DFT results

Crystal  Symmetry  Case  Functional  Remark  Surface energy [J/m²]
YRh3P  #107  (1 0 0) face, film 3.9 angstroms in thickness  SG4  doubtful: it includes the strain energy of another functional's geometry  1.89
Zn2CdTe3  Cmc21  (100) surface, 13.1 Å film  r2SCAN  -  0.26
In2Se  #194  (0001) face, film 16.9 angstroms in thickness  r2SCAN+SOC  -  0.20
Rb2CaZn2Se4  #12  (0 1 0) face, film 4.1 angstroms in thickness  PBEsol  -  0.33
YSc2ZrSb2  #107  (1 0 0) face, film 6.2 angstroms in thickness  MACE-MPA-0 (machine-learned potential)  -  1.00
CaCo2Sn2  #139  (1 0 1) face, film 3.9 angstroms in thickness  r2SCAN  -  0.90
Ta2Mo3  #123  (1 1 0) face, film 4.5 angstroms in thickness  PET-OMAD-S (machine-learned potential)  -  2.86
Mg2La3Pt2AuIn  #38  (0 1 0) face, film 13.2 angstroms in thickness  HISS  doubtful: it includes the strain energy of another functional's geometry  1.16